DFT results

## chrysoberyl (Al2BeO4), (201)-oriented surface
r2SCAN results
specific surface energy: 2.04 J/m2

## Co15AuGa16 (space group Fm-3m)
r2SCAN results
maximum atomic magnetic moment μ_max: 1.13 Bohr magnetons
volume magnetization μ_0M: 0.01 T
abs(P(E_F)): 7 %
energy of the lowest non-ferromagnetic order relative to the ferromagnetic state: -36 meV per magnetic atom

## AsMg6N2Sb (space group Pmma)
derived from a search for surface states (r²SCAN+rVV10) results
remark: may differ on a face or cut of like energy
bulk bandgap retention at the surface with a semilocal functional: 76 %

## BeMoTi2 (space group P4/mmm)
r2SCAN results
volume: 14.4 Å³/atom

## N20Nb11Sc (space group Pm)
r2SCAN results
E_form: -1.02 eV atom⁻¹

## O14Sb5Sc (space group P21)
r2SCAN results
volume: 11.6 Å³/atom

## MgNbO3 (space group P-1)
r2SCAN results
G-modulus: 86 GPa
Young's modulus E: 221 GPa

## Ni2P2Th (space group P4/nmm)
r2SCAN results
G-modulus: 73 GPa
Young's modulus E: 191 GPa

## WMoO6 (space group P21), ion: O, by: vacancy, directions: 1
a search for hops corrected in HSE06 (with a learned potential, which alone relaxed some or all structures) results
remark: here with no correction for the supercell's size
HSE06 hybrid-functional diffusion barrier of oxygen vacancies along the easiest route: 0.24 eV

## Sr14Mg27Sb28 (space group P3)
r2SCAN results
volume: 30.8 Å³/atom

## Lu2O6Si (space group C2/c)
r2SCAN results
E_form: -3.11 eV atom⁻¹

## Co5RhTa2 (space group P4/mmm), H_i center
r2SCAN results
H binding energy (one added atom): 0.34 eV
volume change on inserting one H atom: 1.4 Å³
change in total cell magnetisation on addition of one hydrogen atom: -0.90 Bohr magnetons
drop in the cell's total magnetization with one H atom added: 0.90 Bohr magnetons